Ag5VS4Br2 [Amm2] by DFT-r2SCAN → me* along b 0.26 mₑ, electron effective mass along the c axis 0.88 mₑ, effective electron mass in the a direction 2.4 mₑ
C18H14Cl4CuN4O10 [P-1] by r2SCAN+rVV10 → conduction-band effective mass along the [1−10] axis 26 mₑ
C6H14O5 [P21] by r2SCAN+rVV10 → me* along b 1.9 mₑ, conduction-band effective mass along the bc-plane normal 2.6 mₑ, electron effective mass along the c axis 21 mₑ
Cs2NdTbTe4 [P-3m1] by r2SCAN+rVV10 → in-plane (ab) electron effective mass 0.43 mₑ, electron effective mass along the c axis 0.80 mₑ